Calculated properties

- erbium nickel boride Er₃Ni₇B₂ in #194: r²SCAN mean Bader charge (Er) 1.44 e, mean Bader charge (Ni) -0.52 e, mean Bader charge (B) -0.35 e
- KIn(TeO₃)₂ in #62: r2SCAN shifted to the HSE06 gap refractive index at 589 nm (along a) 1.93, refractive index at 589 nm (along b) 2.04, refractive index at 589 nm (along c) 1.97